Calculated properties

Within r²SCAN ΔSCF on r²SCAN+rVV10 geometries, an Al atom (in C3H9Al, which has no bond to the surface; bonded to 3 C) of the adsorbed product of the step O-SiMe3* + Al2Me6 → O-Al2Me5* + SiMe4 (earlier: SiMe3(NMe2) binds at O-H and loses NMe2 as HNMe2) on hydroxylated α-Al2O3(0001) termination with 15.3 μ-OH/nm² (0.73 nm⁻² coverage) (remark: its lab check passed, but had no case like this; its calibration, in a metal, may not carry over; the product may have lower forms) is found to have a core-level Al 2p3/2 binding energy (from the vacuum level of the adsorbate-free surface, calibrated to one measured line) of 77.24 eV.
Substitutional Be on the C site in 4H-silicon carbide [P63mc, no. 186] (at the k site of C, total magnetic moment 1 μ_B for q = -1 and 0 μ_B for q = -2) was studied in HSE06 (remark: the same atoms are lower as another defect), where its mass-weighted displacement ΔQ between the charge states (-1/-2) equals 0.94 amu^½ Å and its largest displacement of an atom between the charge states (-1/-2) equals 0.08 Å.
Within HSE06-D3//r²SCAN+rVV10, HfCl4 adsorbed on a clean amorphous HfO2 surface (coverage 0.84 per nm², reacted: split into HfCl3 (on Hf and O) and Cl (on Hf), 1 Hf-Cl bond opened) (remark: not checked against measurements; one small patch, and a learned potential made the glass; other products may be lower) is found to have a reactive adsorption energy from the gas (negative if exothermic) of -4.26 eV.
The reaction PhCOOH → C7H5O2* + H* (by C-H scission; PhCOOH = benzoic acid) on bare Ru(0001) (1.01 nm² cell) was studied in r²SCAN+rVV10, where its Bader charge of the reacting Ru atom at the transition state equals 0.11 e, its Bader charge of the reacting C atom at the transition state equals -0.22 e and its Bader charge of the reacting H atom at the transition state equals -0.04 e.
Within HISS, antisite Zn on the In sublattice in monoclinic IGZO [P2/m, no. 10] (cation-ordered structure, In site coordinated by 6 O, average distance 2.19 Å, total magnetic moment 2 μB for q = +1 and 1 μB for q = 0) (remark: such values missed their lab check) is found to have a vertical emission energy if radiative (electron capture at charge +1) of 1.70 eV and a vertical photoionization energy (hole release from charge +1) of 2.34 eV.
Within r2SCAN, substitutional B on the F site in cubic calcium fluoride [Fm-3m, no. 225] (remark: this charge state isn't settled) is found to have a Bader charge of the B atom (defect charge +4) of 2.52 e, a Bader charge of the B atom (defect charge +2) of 1.02 e, a Bader charge of the B atom (defect charge +1) of 0.19 e, a Bader charge of the B atom (defect charge 0) of -0.47 e, a Bader charge of the B atom (defect charge -1) of -1.19 e and a Bader charge of the B atom (defect charge -2) of -1.74 e.
an isolated W adatom at a close-packed step edge of Cu(100) was studied in RPBE (remark: the same calculation in r2SCAN+rVV10 missed its lab check on metal adatoms; the adatom is metastable, as it's lower once it enters or rearranges the surface; functionals disagree on its spin), where its adsorption energy at the step's foot, from the free atom (negative if bound) equals -3.650 eV.
Within ωB97M-V//r²SCAN+rVV10, AlMe3 adsorbed on fluorinated bixbyite Y2O3(111), with 3.1 bridging F per nm² (not dissociated, surface concentration 0.52E14 cm-2) (remark: not checked against measurements) is found to have an adsorption energy (against half a free Al2Me6 molecule) of -2.08 eV.
Within RPBE//rev-vdW-DF2, CH2CC on Al/Rh-terminated RhAl(110) (remark: the same calculation in rev-vdW-DF2 missed its lab check) is found to have a formation energy (against CH4(g) and H2(g)) of 5.38 eV.
Ni vacancy in NiSi2 [Fm-3m] was studied in PBEsol (remark: the same calculation in r2SCAN missed its lab check on diffusion in compounds; which defect holds an off-stoichiometry is unsure), where its activation energy of diffusion, formation plus migration (stoichiometric crystal at 300 °C) equals 3.03 eV.
Within r²SCAN+rVV10 on rescaled rev-vdW-DF2 geometries, substitutional I at a top-layer Al site of the Al-terminated Al3Ta(110) surface (iodine relaxes away from the ideal site) (remark: the same calculation in rev-vdW-DF2 missed its lab check on pure metals) is found to have a substitution energy (I taken from gaseous HI minus ½ H2, Al returned to solid Al) of -0.31 eV and a segregation energy (from the like site 5.3 Å deep, negative if this site is favored) of -4.76 eV.
Within r²SCAN+rVV10, wz-GaN:Mg,Hf with 25% Mg and 25% Hf as percentages of all cation sites (no applied stress, one SQS realization with cell contents Ga24Mg12Hf12N48) is found to have an effective coordination number of N of 3.9 and a mean bond length of N of 2.006 Å.
polar orthorhombic (Pca21) ZrO2 with Y on 12.5% of the cation sites and Ta on 12.5% of the cation sites (stress-free, one quasi-random Zr24Y4Ta4O64 cell, lowest unconstrained path found for polarization reversal in 32 formula units) was studied in r²SCAN+rVV10, where its volume per cation site (at the transition state) equals 34.42 Å³ and its calculated band gap (at the transition state) equals 4.23 eV.
Within HSE06 on r²SCAN geometries, the twin lamella three spacings thick on (111) in Si [Fd-3m] (both faces together, repeated every 57 Å) (remark: not checked against measurements; a shift away from the gap comes only from the repetition) is found to have a calculated band gap narrowing of 0.014 eV, a valence band edge relative to the perfect crystal's of 0.044 eV and a conduction band edge relative to the perfect crystal's of 0.030 eV.
the elementary step WOCl4* + * → WCl4* + O* on W(110) was studied in rev-vdW-DF2 (remark: this method missed its lab check; it probably has a faster way to split), where its activation barrier from the adsorbed reactant equals 0.14 eV and its energy of the transition state relative to the gas-phase reactant equals -4.60 eV.
tetragonal Ir2ZnB2 [I4/mmm, no. 139] (structure optimized with r2SCAN) was studied in r²SCAN + Boltzmann transport with a constant mean free path (remark: this method missed its lab check; the bands' parts of the mean Hall coefficient nearly cancel, so unequal scattering could change even its sign; so anisotropic that a polycrystal's value can lie far from the mean), where its ordinary weak-field Hall coefficient at 295 K (negative if electron-like) (field along a) equals 15.6 ×10⁻¹⁰ m³/C, its ordinary weak-field Hall coefficient at 295 K (negative if electron-like) (field along c) equals -5.36 ×10⁻¹⁰ m³/C and its ordinary weak-field Hall coefficient at 295 K (negative if electron-like) (averaged over directions) equals 8.62 ×10⁻¹⁰ m³/C.
Within r²SCAN with HSE06 band edges, interstitial Ta in GeSi3 [P-4m2] (an ordered alloy) (remark: a lower state may be missing; such peaks were too low in GaN; this method missed its lab check on levels) is found to have an emission peak if radiative (hole capture at charge 0) of 0.42 eV.
the gas-phase reaction TiCpH(NMe2)2 → TiCp(NMe2) + HNMe2 was studied in ωB97M-V//PBE0-D3(BJ) (remark: not checked against measurements; the saddle lies below the separated products; the program warned about an electronic state; the products need a change of spin), where its activation enthalpy at 298 K (one step) equals 162.2 kJ/mol, its Gibbs energy of activation at 298 K and 1 bar (one step) equals 158 kJ/mol, its Gibbs energy of activation at 500 K and 1 bar (one step) equals 158 kJ/mol and its Gibbs energy of activation at 700 K and 1 bar (one step) equals 159 kJ/mol.
Within rev-vdW-DF2 with HSE06 band edges, substitutional Sn on the Ga site in monoclinic GaAl7N8 [Cm, no. 8] (ordered alloy, chemical potentials referenced to the elemental phases) (remark: not checked against measurements) is found to have a formation energy with Fermi level in mid gap of 2.21 eV and a most stable charge with Fermi level in mid gap of 1 e.
Ti(OMe)4 adsorbed on bare anatase TiO2(101) (not dissociated, surface concentration 0.86E14 cm-2) was studied in HSE06-D3//r²SCAN+rVV10 (remark: not checked against measurements; counts from the monomer, though the vapour can be largely dimers), where its adsorption energy (negative if bound) equals -2.72 eV.
Within rev-vdW-DF2//r²SCAN+rVV10, the reaction [C4H12NSi]H* + Ru(EtCp)2 → [C4H12NSi]Ru(EtCp)* + EtCpH (Ru(EtCp)2 = bis(ethylcyclopentadienyl)ruthenium) at a full inhibitor layer of bis(dimethylamino)dimethylsilane (bound by SiMe2(NMe2)2 + 2 H* → SiC4H13N* + C2H7N; 2.0 per nm²), less one molecule per cell, on model native oxide of W: a-WO3, 4.1 OH nm⁻² (supercell area of 1.46 nm²) (remark: not checked against measurements; a structure isn't fully relaxed; one patch of a glass that a learned potential made) is found to have a reaction energy (from the separated reactants to the separated products) of 2.11 eV.
C2H5* → CH3CH* + H* on the Mo/Si-terminated (110) surface of tetragonal MoSi2 was studied in rev-vdW-DF2 (remark: this method missed its lab check), where its activation barrier from the adsorbed reactant equals 0.50 eV.
Within transition-state theory with Eckart tunneling on PW6B95-D3(BJ)//ωB97X-D3(BJ), the gas-phase protolysis Ir(acac)(cod) + HCl → Ir(cod)Cl + Hacac (Hacac: acetylacetone (enol), acac: acetylacetonate, cod: 1,5-cyclooctadiene) (remark: the same calculation in ωB97M-V missed its lab check on rates) is found to have a log10 of the rate constant in cm³ molecule⁻¹ s⁻¹ (100 °C, high-pressure limit) of -18.8, a log10 of the rate constant in cm³ molecule⁻¹ s⁻¹ (200 °C, high-pressure limit) of -17.6, a log10 of the rate constant in cm³ molecule⁻¹ s⁻¹ (300 °C, high-pressure limit) of -16.8 and a log10 of the rate constant in cm³ molecule⁻¹ s⁻¹ (400 °C, high-pressure limit) of -16.2.
Within r²SCAN-D4/SMD//B3LYP-D4, the aqueous cleavage of the Ga-Sb bond of Ga(OH)2(H2O)-SbH2 (a cluster model of GaSb) by water (3 further explicit waters, in pure water, hydrolysis) (remark: this method missed its lab check; the change with temperature is unreliable; the metal has fewer neighbors than in many solids, so may react far more easily than its film; the metal may hold too few waters; ωB97M-V's barriers on metals are below measured ones) is found to have a log10 of the Eyring rate per bond in s⁻¹ (80 °C, in pure water) of -1.1 and a log10 of the Eyring rate per bond in s⁻¹ (160 °C, in pure water) of 0.4.
Within B2GP-PLYP-D3(BJ)//ωB97X-D3(BJ), the appearance of Cl⁺ from gaseous TaCl4I under electron impact (co-products: TaCl3I + 2 e⁻) (remark: not checked against measurements) is found to have a thermochemical threshold energy at 0 K of 16.59 eV.
the gas-phase ion-pair formation e⁻ + IrCp(py) → IrCp⁻ + pyridine⁺ + e⁻ (py: pyridine) was studied in r²SCAN-D4//ωB97X-D3(BJ) (remark: not checked against measurements), where its thermochemical threshold energy at 0 K equals 11.14 eV.
Within HSE06 on r²SCAN geometries, an O atom (bonded to 1 Ga and 2 Zn; 3.05 Å from the defect) at an O vacancy (charge 0; the missing O was bonded to 2 Ga and 1 Zn; nearest metals Ga at 1.5 Å, Ga at 1.6 Å, Zn at 2.1 Å, Zn at 3.4 Å and Ga at 3.5 Å) in amorphous multicomponent oxide with In, Ga and Zn cations in a mole ratio of 1:2:1 (remark: such values missed their lab check; a learned potential made the glass) is found to have a quadrupole coupling C_Q of ¹⁷O of 5.17 MHz.
Within r²SCAN+rVV10, (Zn, F) co-doped rutile TiO2 with 1 Zn replacing Ti and 2 F replacing O in 8 formula units (lowest-energy config. found, stress = 0, SG C2/m) (remark: not checked against measurements) is found to have an effective coordination number of Zn of 5.8, a largest displacement of Zn from its ideal site of 0.00 Å, a largest displacement of O from its ideal site of 0.08 Å and a largest displacement of F from its ideal site of 0.15 Å.
Antisite Au on the Al sublattice in monoclinic AuAl [P21/m, no. 11] (Al(2e) site, first neighbor Au at 2.61 Å, monoclinic β = 92°) was studied in r²SCAN + dilute-defect thermodynamics (remark: not checked against measurements), where its effective formation energy at low temperature (stoichiometric crystal) equals 1.04 eV.
The 11 O atoms (those within 4 Å of the defect) at an O vacancy (charge +2; the missing O was bonded to 3 In; nearest metals In at 2.4 Å, In at 2.6 Å, In at 2.9 Å, In at 2.9 Å and Zn at 3.2 Å) in amorphous multicomponent oxide with In, Ga and Zn cations in a mole ratio of 10:1:1 was studied in r2SCAN (remark: not checked against measurements; a learned potential made the glass; without the cell's charged background, about 0.2 eV higher per unit of positive charge), where its mean initial-state O 1s binding-energy shift (relative to the same atoms without the defect) equals 0.18 eV.
A Zn atom (bonded to 3 O; 2.84 Å from the defect) at interstitial H (charge +1; as a hydroxyl; nearest metals In at 2.6 Å, In at 2.7 Å, In at 2.7 Å, Zn at 2.8 Å and Ga at 3.2 Å) in amorphous multicomponent oxide with In, Ga and Zn cations in a mole ratio of 2:1:1 was studied in r2SCAN (remark: such values missed their lab check; a learned potential made the glass), where its quadrupole coupling C_Q of ⁶⁷Zn equals 60.3 MHz and its field-gradient asymmetry η equals 0.40.
Within r²SCAN+rVV10, ZrO2 (Pca2₁) doped with Ge at 6.25% of the cation sublattice (-2% biaxially strained (111) film, disorder represented by a single Zr30Ge2O64 SQS, concerted polarization flip via Pbcm as the oxygens pass between cations from one side of their plane to the other) is found to have a volume per cation site (at the transition state) of 32.41 Å³ and a calculated band gap (at the transition state) of 4.11 eV.